With evGW0@r²SCAN, we obtain for a two-dimensional structure of HfPt2S6 [#148] (2-layer stack) a theoretical direct gap Eg,dir of 2.898 eV.
Calculations on a neutral Nb vacancy (site 3 of 3) in Nb3MoS7Se [#160] (36-atom simulation cell) with GFN1-xTB (tight binding) yield a mean density of states in a window of roughly ±0.4 eV centred on EF of 0.661 states/eV per atom.
Calculations on ordered W0.75Mo0.25S0.75Se1.25 [#6] with DFT (r2SCAN) yield a theoretical largest energy gap near the Fermi level of 1.034 eV and a theoretical gap between the highest occupied and lowest unoccupied levels of 1.034 eV.
With HISS+SOC, we obtain for a (001) slab of BeTlBr3 [#12] (21.7 Å slab) a theoretical band gap Eg of 4.61 eV.
With DFT-PBEsol, we obtain for Ba2Bi2O2Te3 [#12] a lowest zone-center optical phonon frequency (negative if imaginary) of 48.14 cm-1.
With rVV10, we obtain for a neutral Mo-on-Cu antisite (next to 9 Al and 3 Mo) in NbMoCu2Al8 [P312] (36-atom cell) a mean density of states in a window of roughly ±0.4 eV centred on EF of 0.539 states/eV per atom.
Calculations on a neutral Ni-on-P antisite in SrNi6P2 [#123] (36-atom supercell, referenced to the pure elements) with r²SCAN+rVV10 (remark: doubtful: it includes the strain energy of another functional's geometry) yield an energy of formation of 2.64 eV.
With DFT-PBEsol, we obtain for a (010) slab of BaMgAl2Si [#44] (9.2 Å slab) a vacuum work function of 3.42 eV.